DFT results

Crystal; Space group; System; Theory; Remark; Change in net magnetic moment per vacancy [μB]
Mg2CdTe3; Cc, no. 9; neutral tellurium vacancy; r²SCAN; -; 0.00
zinc indium telluride; I-4, no. 82; neutral zinc vacancy; r²SCAN; -; 0.00
NiGeO2; P21/c; neutral O vacancy; r2SCAN+U; -; 2
AgCuHgGeTe4; I-4, no. 82; neutral copper vacancy; r2SCAN+rVV10; -; 0.00
Cu2HgSnTe4; I-4, no. 82; neutral mercury vacancy; r2SCAN+rVV10; -; 0.00
spinel magnesium gallate; Fd-3m, no. 227; neutral gallium vacancy; r²SCAN; -; 1
Ca2Pd7ZnP3; I-4m2, no. 119; neutral zinc vacancy; r²SCAN; -; 0.00
NaPrO2; I4_1/amd, no. 141; neutral oxygen vacancy; r²SCAN; 4f moments left out; 0.00